DFT results

Calculations on t-ZrO2:La (P42/nmc) with 6.25% La on the cation sublattice and 1.56% charge-compensating V_O on the O sublattice (0% biaxial strain relative to the polar phase's (001) plane, lowest-energy orientation for this phase, one Zr30La2O63 SQS cell) with r2SCAN+rVV10 yield a mean bond length around La of 2.420 angstrom.